Formula & Symmetry & Case & Method & Distance between As and its closest neighboring atom at the core, charge +1 [Å] & q_Löwdin(As) at the dislocation core, defect charge q = +1 [e] & Distance of the lowest-energy site from the dislocation core centre, charge state +1 [Å] & Percentage excess in Voronoi volume, in the pristine core, at its preferred site in charge state +1 [%] \\
\hline
SiC & P6$_3$mc, No. 186 & As_Si at a 90° Si-core Shockley partial on the (0001) basal plane, 4H polytype, Burgers vector 1/3⟨1-100⟩, line along ⟨11-20⟩, glide plane (0001), core structure: glide set, with the single-period reconstruction, one defect per 12.3 Å of line & r²SCAN & 1.92 & 0.76 & 1.3 & 13.2 \\